First-principles data

At the r²SCAN+rVV10 level, PbSnSeS in P2$_1$/m shows a formation energy of -0.6 eV/atom. According to r2SCAN, RbAuF$_4$ in Pm$\bar{3}$m has a formation energy of -1.9 eV/atom.